hybrid DFT (HSE06) run on BaCuF4 (Cmc21) finished: theoretical Eg (direct) = 4.51 eV
DFT (r2SCAN) run on MgCd2MoO6 (C2/m) finished: theoretical Eg (direct) = 2.10 eV
HSE06+D3 run on Zn2P2Se6 (R-3) finished: theoretical Eg (direct) = 2.63 eV, ρ = 5.13 g/cm3, E_hull (compound itself excluded from the hull) = -33 meV atom⁻¹
DFT (r2SCAN) run on Sr5Sn3TeBr14 (Imm2) finished: theoretical Eg (direct) = 2.23 eV